Relaxed structures from a DFT study of the fcc Ir(111) / 7 atomic planes of N-terminated rock-salt TaN(111) / fcc Ir(111) junction

They can include metastable forms and reference structures, such as a clean host or a free molecule. Learned potentials proposed many of the starting structures, and made any amorphous part.

One of the parted halves (Ir20), relaxed in r2SCAN with the first 8 atoms held:
20
Lattice="5.4199 0 0 -2.71 4.6938 0 0 0 43" pbc="T T F"
Ir -0.375 0.927 34.316
Ir 2.335 0.927 34.316
Ir -1.73 3.274 34.316
Ir 0.98 3.274 34.316
Ir 0.98 0.144 36.54
Ir 3.69 0.144 36.54
Ir -0.375 2.491 36.54
Ir 2.335 2.491 36.54
Ir -0.374 0.931 27.706
Ir 2.336 0.931 27.706
Ir -1.729 3.278 27.706
Ir 0.981 3.278 27.706
Ir 0.978 0.146 29.882
Ir 3.688 0.146 29.882
Ir -0.377 2.493 29.882
Ir 2.333 2.493 29.882
Ir 0.979 1.71 32.104
Ir 3.689 1.71 32.104
Ir -0.376 4.057 32.104
Ir 2.334 4.057 32.103
